When MnNiAl2 (R-3m) (transition: Néel) is calculated with r2SCAN linear response, the Curie-Weiss temperature from linear response is 754 K.